When rhombohedral ordered PbS0.5Se0.25Te0.25 (space group R-3m) (R-3m-type order, 40% pairs of dissimilar atoms) is calculated with r²SCAN, the cell volume per atom is 29.3 Å³/atom. We ran PBEsol on cubic MnNi7 (space group Fm-3m) and found that its cell volume per atom is 10.6 Å³/atom. When monoclinic Cu2HgSSnTe3 (space group Cm) ([010] axis strained uniaxially by +3%) is calculated with r²SCAN, the DOS within ~0.2 eV of EF is 0.038 states/eV per atom, the strain energy Es is 4.361 meV/atom and the stress along the uniaxial loading direction (positive for tension) is 1.689 GPa. When CoMn (space group P3m1) (+2.4% biaxial strain in the (10-10) plane, other dimensions held) is calculated with LDA, the magnetization M is 0.58 μB per atom.